Calculated properties

1. clean α-Al2O3(0001) slab, surface O atom (bonded to 3 Al, and to Ti of the adsorbate; level with the adsorbate-free surface's top heavy atom; one of 3 alike) beside reacted TiI4 (split into I3Ti (on Al and O) and I (on Al)), 0.73 nm⁻² coverage: HSE06 ΔSCF on r2SCAN+rVV10 geometries (remark: its lab check passed, but had no case like this; other products may be lower; less sure, as electrons probably drifted into a level that the hole pulls down) O 1s binding energy (referenced to the vacuum level of the adsorbate-free surface, calibrated to one measured line) 536.66 eV, XPS chemical shift of O 1s from the substrate component 1.42 eV
2. hydroxylated α-cristobalite SiO2(101) (single silanols, 4.9 OH/nm²), surface O atom (bonded to Si, and to W of the adsorbate; 0.1 Å above the adsorbate-free surface's top heavy atom) beside the adsorbed product of the step O-WF5* + NH3 → O-WF4(NH2)* + HF (earlier: WF6 binds at O-H and loses F as HF), 0.61 nm⁻² coverage: r2SCAN ΔSCF on r2SCAN+rVV10 geometries (remark: its lab check passed, but had no case like this; the product may have lower forms) O 1s binding energy (referenced to the vacuum level of the adsorbate-free surface, calibrated to one measured line) 538.44 eV, XPS chemical shift of O 1s from the substrate component 0.47 eV, O 1s CLS in the initial-state approximation, relative to the substrate peak 1.19 eV, screening component of the substrate-referenced oxygen 1s binding-energy shift -0.72 eV
3. bare (-111) surface of monoclinic ZrO2, O atom (bonded to H and C, and to Zr of the surface; donating an H bond to O) of intact adsorbed MeOH, 0.75 nm⁻² coverage: r2SCAN ΔSCF on r2SCAN+rVV10 geometries (remark: its lab check passed, but had no case like this) O 1s binding energy (referenced to the vacuum level of the adsorbate-free surface, calibrated to one measured line) 537.79 eV, XPS chemical shift of O 1s from the substrate component 2.64 eV, O 1s CLS in the initial-state approximation, relative to the substrate peak 1.19 eV, screening component of the substrate-referenced oxygen 1s binding-energy shift 1.45 eV
4. hydroxylated (-111) surface of monoclinic HfO2 with 2.3 terminal and 2.3 bridging OH groups per nm², surface O atom (bonded to 3 Hf, and to Hf of the adsorbate; 1.5 Å below the adsorbate-free surface's top heavy atom) beside the adsorbed product of the step O-HfCl3* + H2O → O-HfCl2(OH)* + HCl (earlier: HfCl4 binds at O-H and loses Cl as HCl), 0.76 nm⁻² coverage: PBEsol ΔSCF on r2SCAN+rVV10 geometries (remark: its lab check passed, but had no case like this; the product may have lower forms) O 1s binding energy (referenced to the vacuum level of the adsorbate-free surface, calibrated to one measured line) 535.27 eV, XPS chemical shift of O 1s from the substrate component -0.08 eV